{"formula": "WNi3Zn2", "sg": "P4/mmm", "case": "(101) surface, 10.3 Å film", "xc": "PBEsol", "work function [eV]": 4.5}
{"formula": "Pt2Sn5", "case": "(10-11)-cut slab, about 8 Å thick", "xc": "SG4", "work function [eV]": 4.1}
{"formula": "Y3Co2Zn", "sg": "P4/mmm", "case": "(110) surface, 4.7 Å film", "xc": "r2SCAN", "remark": "doubtful", "work function [eV]": 2.9}
{"formula": "tetragonal V2Pd3(110) slab", "sg": "I4/mmm", "case": "3.8 Å film", "xc": "r2SCAN", "work function [eV]": 4.5}